Computed values

Calculations on LuCoC2 in P4/nmm with PET-OMat-S (machine-learned potential) yield a shear modulus (VRH average) of 99.18 GPa, a Young's modulus E in the Hill approximation of 252.5 GPa, an elastic stiffness c11 of 316.5 GPa, an elastic stiffness c12 of 109.4 GPa, an elastic stiffness c13 of 116.2 GPa and an elastic stiffness c33 of 352.8 GPa. With SevenNet-l3i5 (machine-learned potential), we obtain for InGaSb2 in R-3m a shear modulus (VRH average) of 13.23 GPa, a Young's modulus E in the Hill approximation of 36.39 GPa, an elastic stiffness c11 of 64.18 GPa, an elastic stiffness c12 of 34.69 GPa, an elastic stiffness c13 of 44.24 GPa and an elastic stiffness c33 of 63.52 GPa. With MACE-MPA-0 (machine-learned potential), we obtain for La6C2SnSb in Fm-3m a shear modulus (VRH average) of 27.00 GPa, a Young's modulus E in the Hill approximation of 70.13 GPa, an elastic stiffness c11 of 93.97 GPa, an elastic stiffness c12 of 40.23 GPa, an elastic stiffness c44 of 27.08 GPa and a VRH Poisson's ratio of 0.299. With PET-OMat-S (machine-learned potential), we obtain for Zr2Co2Ag in P4/mbm a shear modulus (VRH average) of 44.54 GPa, a Young's modulus E in the Hill approximation of 119.8 GPa, an elastic stiffness c11 of 182.2 GPa, an elastic stiffness c12 of 101.2 GPa, an elastic stiffness c13 of 105.1 GPa and an elastic stiffness c33 of 169.0 GPa. Calculations on Sc4CoAg2Ga in R-3m with PET-OMat-S (machine-learned potential) yield a shear modulus (VRH average) of 31.06 GPa, a Young's modulus E in the Hill approximation of 83.22 GPa, an elastic stiffness c11 of 130.5 GPa, an elastic stiffness c12 of 72.36 GPa, an elastic stiffness c13 of 56.49 GPa and an elastic stiffness c33 of 146.3 GPa. Calculations on Mg3CdZn2S6 in Cm with PET-OMAD-S (machine-learned potential) yield a shear modulus (VRH average) of 20.44 GPa, a Young's modulus E in the Hill approximation of 55.26 GPa, a VRH Poisson's ratio of 0.352, a polycrystalline P-wave velocity of 5.258 km/s, a vt (polycrystal) of 2.514 km/s and a θD from elastic constants of 301.5 K. Calculations on KZrS2 in R-3m with PET-OMAD-S (machine-learned potential) yield a shear modulus (VRH average) of 35.50 GPa, a Young's modulus E in the Hill approximation of 89.17 GPa, an elastic stiffness c11 of 113.8 GPa, an elastic stiffness c12 of 31.52 GPa, an elastic stiffness c13 of 39.51 GPa and an elastic stiffness c33 of 99.78 GPa. Calculations on Pd2NiGa in P4/mmm with PET-OMat-S (machine-learned potential) yield a shear modulus (VRH average) of 57.75 GPa, a Young's modulus E in the Hill approximation of 154.9 GPa, an elastic stiffness c11 of 228.3 GPa, an elastic stiffness c12 of 123.2 GPa, an elastic stiffness c13 of 140.3 GPa and an elastic stiffness c33 of 194.9 GPa. Calculations on IrAlF6 in R-3 with PBEsol yield a shear modulus (VRH average) of 40.22 GPa, a Young's modulus E in the Hill approximation of 93.59 GPa, an elastic stiffness c11 of 91.23 GPa, an elastic stiffness c12 of -5.13 GPa and an elastic stiffness c13 of 41.69 GPa. With SevenNet-l3i5 (machine-learned potential), we obtain for Sr2Ti2P2OF2 in I4/mmm a shear modulus (VRH average) of 38.25 GPa, a Young's modulus E in the Hill approximation of 98.31 GPa, an elastic stiffness c11 of 163.6 GPa, an elastic stiffness c12 of 52.86 GPa, an elastic stiffness c13 of 47.50 GPa and an elastic stiffness c33 of 91.55 GPa. Calculations on Sc9Al3O2 in P-3m1 with MACE-MPA-0 (machine-learned potential) yield a shear modulus (VRH average) of 49.13 GPa, a Young's modulus E in the Hill approximation of 121.1 GPa, an elastic stiffness c11 of 150.8 GPa, an elastic stiffness c12 of 41.45 GPa, an elastic stiffness c13 of 33.50 GPa and an elastic stiffness c33 of 160.9 GPa. Calculations on MgZnIn2 in R-3m with PET-MAD-S 1.6 (machine-learned potential) yield a shear modulus (VRH average) of 14.76 GPa, a Young's modulus E in the Hill approximation of 40.02 GPa, an elastic stiffness c11 of 58.01 GPa, an elastic stiffness c12 of 34.84 GPa, an elastic stiffness c13 of 39.20 GPa and an elastic stiffness c33 of 83.48 GPa. With PET-OMat-S (machine-learned potential), we obtain for Cr4Mg in I4/m a shear modulus (VRH average) of 44.28 GPa, a Young's modulus E in the Hill approximation of 120.9 GPa, an elastic stiffness c11 of 199.1 GPa, an elastic stiffness c12 of 129.6 GPa, an elastic stiffness c13 of 96.78 GPa and an elastic stiffness c33 of 307.7 GPa. With r²SCAN, we obtain for CsHN2MoO9 in P21/c a shear modulus (VRH average) of 3.53 GPa, a Young's modulus E in the Hill approximation of 9.37 GPa, a VRH Poisson's ratio of 0.328, a polycrystalline P-wave velocity of 2.155 km/s and a vt (polycrystal) of 1.090 km/s. With PET-OMat-S (machine-learned potential), we obtain for LaMnOTe2 in C2/m a shear modulus (VRH average) of 29.83 GPa, a Young's modulus E in the Hill approximation of 76.62 GPa, a VRH Poisson's ratio of 0.284, a polycrystalline P-wave velocity of 3.882 km/s, a vt (polycrystal) of 2.132 km/s and a θD from elastic constants of 246.9 K. With PET-OMat-S (machine-learned potential), we obtain for Rh8AgAu in P2/m a shear modulus (VRH average) of 92.94 GPa, a Young's modulus E in the Hill approximation of 242.2 GPa, a VRH Poisson's ratio of 0.303, a polycrystalline P-wave velocity of 5.090 km/s, a vt (polycrystal) of 2.706 km/s and a θD from elastic constants of 367.0 K. With PBEsol, we obtain for Sr2NaAuO4 in P4/mmm a shear modulus (VRH average) of 49.73 GPa, a Young's modulus E in the Hill approximation of 126.4 GPa, a VRH Poisson's ratio of 0.271, a polycrystalline P-wave velocity of 4.925 km/s and a vt (polycrystal) of 2.759 km/s. Calculations on Cs2PdF6 in Fm-3m (keeping the Fr2PdF6 lattice) with r²SCAN yield a shear modulus (VRH average) of 6.42 GPa, a Young's modulus E in the Hill approximation of 16.52 GPa, an elastic stiffness c11 of 21.81 GPa, an elastic stiffness c12 of 8.48 GPa and an elastic stiffness c44 of 6.25 GPa. With r²SCAN, we obtain for LuCl3 (lutetium chloride) in P63/m (remark: doubtful: the cell is unstable against strain in DFT) a shear modulus (VRH average) of 9.45 GPa, a Young's modulus E in the Hill approximation of 24.00 GPa, an elastic stiffness c11 of 13.15 GPa, an elastic stiffness c12 of 8.18 GPa, an elastic stiffness c13 of 20.46 GPa and an elastic stiffness c33 of 104.6 GPa. Calculations on Cd2AsN3 in Cmc21 with MACE-MPA-0 (machine-learned potential) yield a shear modulus (VRH average) of 34.41 GPa, a Young's modulus E in the Hill approximation of 93.03 GPa, a VRH Poisson's ratio of 0.352, a polycrystalline P-wave velocity of 4.850 km/s, a vt (polycrystal) of 2.319 km/s and a θD from elastic constants of 316.4 K. With rev-vdW-DF2, we obtain for CdCl2-type cobalt chloride a shear modulus (VRH average) of 11.16 GPa, a Young's modulus E in the Hill approximation of 29.47 GPa, an elastic stiffness c11 of 63.97 GPa, an elastic stiffness c12 of 33.43 GPa, an elastic stiffness c13 of 10.66 GPa and an elastic stiffness c33 of 32.73 GPa. Calculations on YCoC in P42/mmc with PET-OMat-S (machine-learned potential) yield a shear modulus (VRH average) of 48.95 GPa, a Young's modulus E in the Hill approximation of 131.9 GPa, an elastic stiffness c11 of 363.4 GPa, an elastic stiffness c12 of 54.81 GPa, an elastic stiffness c13 of 78.30 GPa and an elastic stiffness c33 of 190.1 GPa. With PET-OMAD-S (machine-learned potential), we obtain for HfNb2WC4 in R3m a shear modulus (VRH average) of 148.6 GPa, a Young's modulus E in the Hill approximation of 378.7 GPa, an elastic stiffness c11 of 469.1 GPa, an elastic stiffness c12 of 164.3 GPa, an elastic stiffness c13 of 206.6 GPa and an elastic stiffness c33 of 428.1 GPa. Calculations on Ca2ZnNSb in P21/m with SevenNet-0 (machine-learned potential) yield a shear modulus (VRH average) of 16.40 GPa, a Young's modulus E in the Hill approximation of 43.61 GPa, a VRH Poisson's ratio of 0.329, a polycrystalline P-wave velocity of 3.919 km/s, a vt (polycrystal) of 1.977 km/s and a θD from elastic constants of 234.6 K. With PET-OMat-S (machine-learned potential), we obtain for ScPS2Se2 in P1 a shear modulus (VRH average) of 13.84 GPa, a Young's modulus E in the Hill approximation of 34.53 GPa, a VRH Poisson's ratio of 0.247, a polycrystalline P-wave velocity of 3.600 km/s, a vt (polycrystal) of 2.087 km/s and a θD from elastic constants of 232.9 K. With PET-OMat-S (machine-learned potential), we obtain for CeYNi2Bi2 in P-4m2 a shear modulus (VRH average) of 43.68 GPa, a Young's modulus E in the Hill approximation of 110.2 GPa, an elastic stiffness c11 of 132.1 GPa, an elastic stiffness c12 of 61.96 GPa, an elastic stiffness c13 of 36.33 GPa and an elastic stiffness c33 of 160.1 GPa. Calculations on Rh4Zn3Bi in I4/mmm with PET-MAD-S 1.6 (machine-learned potential) yield a shear modulus (VRH average) of 62.24 GPa, a Young's modulus E in the Hill approximation of 165.4 GPa, an elastic stiffness c11 of 249.7 GPa, an elastic stiffness c12 of 106.6 GPa, an elastic stiffness c13 of 123.0 GPa and an elastic stiffness c33 of 241.2 GPa. Calculations on CaMgOS in P63mc with MACE-MPA-0 (machine-learned potential) yield a shear modulus (VRH average) of 35.10 GPa, a Young's modulus E in the Hill approximation of 89.14 GPa, an elastic stiffness c11 of 113.1 GPa, an elastic stiffness c12 of 41.78 GPa, an elastic stiffness c13 of 43.41 GPa and an elastic stiffness c33 of 98.59 GPa. With PET-OMat-S (machine-learned potential), we obtain for Au7Al in Fm-3m a shear modulus (VRH average) of 14.59 GPa, a Young's modulus E in the Hill approximation of 42.28 GPa, an elastic stiffness c11 of 145.4 GPa, an elastic stiffness c12 of 133.3 GPa, an elastic stiffness c44 of 25.96 GPa and a VRH Poisson's ratio of 0.449. With PET-OMAD-S (machine-learned potential), we obtain for Cs2Rb2Mg4Sb3As in I4mm a shear modulus (VRH average) of 12.22 GPa, a Young's modulus E in the Hill approximation of 30.44 GPa, an elastic stiffness c11 of 48.60 GPa, an elastic stiffness c12 of 6.06 GPa, an elastic stiffness c13 of 11.94 GPa and an elastic stiffness c33 of 26.48 GPa. Calculations on HfNi6Sb in P4/mmm with SevenNet-l3i5 (machine-learned potential) yield a shear modulus (VRH average) of 61.31 GPa, a Young's modulus E in the Hill approximation of 166.0 GPa, an elastic stiffness c11 of 254.6 GPa, an elastic stiffness c12 of 149.3 GPa, an elastic stiffness c13 of 162.3 GPa and an elastic stiffness c33 of 246.4 GPa. Calculations on Ge5S7 in C2/m with MACE-MPA-0 (machine-learned potential) yield a shear modulus (VRH average) of 8.59 GPa, a Young's modulus E in the Hill approximation of 20.38 GPa, a VRH Poisson's ratio of 0.187, a polycrystalline P-wave velocity of 2.462 km/s, a vt (polycrystal) of 1.529 km/s and a θD from elastic constants of 178.7 K.